Ga₅IrZr (space group P4/mmm), Ge replacing Ga (Ge_Ga) (12-fold site), site fraction 1/20 by r²SCAN => cell parameter a 4.230 Å, cell length c 6.685 Å, average of the 12 shortest interatomic distances from the doping site 2.941 Å, relative change in volume per atom 0.169 %
ordered Ga₀.₅Al₀.₅N (space group Cm), Si replacing Ga (Si_Ga) (site 1 of 2), 25% Si doping by r²SCAN => cell parameter a 11.48 Å, lattice parameter b 3.153 Å, cell length c 5.399 Å, average of the 4 shortest interatomic distances from the doping site 1.779 Å, relative change in volume per atom -0.733 %
BaPt4In6 (space group P-6m2), Al substituting for In (12-fold site), 1 in 18 by r²SCAN => cell parameter a 7.805 Å, cell length c 4.440 Å, average of the 12 shortest interatomic distances from the doping site 3.083 Å, relative change in volume per atom -0.930 %
cubic scandium fluoride, Br replacing F (Br_F), site fraction 1/24 by HSE06 => cell parameter a 4.021 Å, average of the 2 shortest interatomic distances from the doping site 2.589 Å, relative change in volume per atom -0.987 %
CuYOS (space group P4/nmm) by HSE06 => cell parameter a 3.813 Å, cell length c 8.392 Å, density 5.457 g/cm³, average nearest-neighbor distance 2.313 Å, average distance from S to its 4 nearest neighbors 2.411 Å
silver aluminum selenide (AgAlSe₂) (space group P4₂/m), Cd replacing Al (Cd_Al), site fraction 1/8 by r²SCAN => cell parameter a 6.214 Å, cell length c 6.146 Å, average of the 4 shortest interatomic distances from the doping site 2.683 Å, relative change in volume per atom -1.195 %
ditungsten carbide (W₂C) (space group Pbcn), P replacing C (P_C), 12.5% P doping by r²SCAN => cell parameter a 4.754 Å, lattice parameter b 6.123 Å, cell length c 5.321 Å, average of the 6 shortest interatomic distances from the doping site 2.308 Å, relative change in volume per atom 3.729 %
Sc8Bi3AsTe4 (space group R-3m), S substituting for Te (site 1 of 2), 1 in 8 by r²SCAN => cell parameter a 8.288 Å, cell length c 20.25 Å, average of the 6 shortest interatomic distances from the doping site 2.919 Å, relative change in volume per atom -1.751 %
Ba8Pt3Pd2 (space group C2/m) by r²SCAN => cell parameter a 14.90 Å, lattice parameter b 9.150 Å, cell length c 7.749 Å
Bi2SSeI2, sheet by HSE06 => cell parameter a 4.223 Å, lattice parameter b 7.460 Å, thickness d from the bottommost to the topmost atom 3.941 Å
ilmenite NiTiO3 (space group R-3) by HSE06 (remark: not the ground state) => cell parameter a 5.023 Å, cell length c 13.79 Å; vs measured: a = 5.031, c = 13.788 Å (ilmenite, 298 K)
HfSeTe (space group P2₁/m) by r2SCAN+D3(BJ) => cell parameter a 6.625 Å, lattice parameter b 3.863 Å, cell length c 6.677 Å, density 7.487 g/cm³, average nearest-neighbor distance 2.729 Å, angle between the a and c axes of the conventional cell 91.90 deg
K4PtP2 (space group R-3m), Ba substituting for K (6-fold site), 1 in 16 by r²SCAN => cell parameter a 5.516 Å, cell length c 26.88 Å, average of the 6 shortest interatomic distances from the doping site 3.300 Å, relative change in volume per atom 0.098 %
Sc₄C₂SSe (space group P6̄m2), Si replacing C (Si_C), site fraction 1/8 by r²SCAN => cell parameter a 3.524 Å, cell length c 12.19 Å, average of the 6 shortest interatomic distances from the doping site 2.531 Å, relative change in volume per atom 3.343 %
Cu₅Ni₃ (space group Cmmm) by GGA-PBEsol => cell parameter a 7.026 Å, lattice parameter b 7.045 Å, cell length c 3.522 Å, density 9.407 g/cm³, average nearest-neighbor distance 2.478 Å, average distance from Cu to its 12 nearest neighbors 2.490 Å
InPt₂Ti₂Sb (space group I4̄2d) by r²SCAN => cell parameter a 6.185 Å, cell length c 12.41 Å